Simulation summary

compound; case; method; remark; result
amorphous SiO2 film surface with an areal OH density of 4.1/nm²; "reaction OctPO3H2 → C8H18O3P* + H* (by O-H scission, opening one of the surface's Si-O bonds; OctPO3H2 = octylphosphonic acid), lateral cell area: 2.90 nm²"; optB88-vdW//r²SCAN+rVV10; "r2SCAN+rVV10 missed its lab check on barriers; a lower path may exist; one patch of a glass that a learned potential made; the slab has a lower form"; "activation energy Ea referenced to the adsorbed state 0.77 eV; transition-state energy relative to the separated reactants -1.26 eV"
otherwise H-covered Si(001)-2×1 with unrebonded SB steps; "reaction AsH2* + H* → AsH* + H2(g) (elimination from an adsorbed fragment; the group's H leaves with the other site's H, and its As atom bonds to that site) at two neighbouring atoms of a step's edge (Si-AsH2 and Si-H), 4.73 nm² cell"; RPBE//r²SCAN+rVV10; not checked against measurements; "forward barrier from the beginning of the reaction path 1.91 eV; Ea,rev (from adsorbed products) 1.22 eV"